Calculations on Sr2Ga2Al [Immm] with r²SCAN yield a density of states within about 0.2 eV of the Fermi energy of 0.600 states/eV per atom, an intraband plasma frequency ωp (isotropic average) of 3.748 eV and a (ρλ)_avg over directions of 19.84 10⁻¹⁶ Ω m².
With G0W0+BSE, we obtain for ZrSnO4 [No. 65] (under 4 GPa) a 589 nm refractive index with excitonic contributions included of 2.072.
Calculations on SrPb3S4 [R-3m] (+0.5% uniaxial strain along [1-100]) with r²SCAN yield a computed band gap Eg of 1.24 eV.
Calculations on NaLaAuAs [F-43m] with r²SCAN yield a formation energy of -0.97 eV/atom.